Computed values

Formula	Case	Functional	Remark	Result
gaseous PH2Ph	-	PBE0-D3(BJ)	a structure keeps a stray imaginary mode	dipole moment 1.36 D; HOMO energy -7.34 eV; calculated HOMO-LUMO gap 6.48 eV; zero-point energy 285.0 kJ/mol; standard entropy at 298 K 345 J/(mol K); harmonic wavenumber of the strongest infrared band 2391 cm-1
gaseous GaMe2(NMe2)	name: (dimethylamido)dimethylgallium	ωB97M-V without VV10//ωB97X-D3(BJ)	-	dipole moment 0.19 D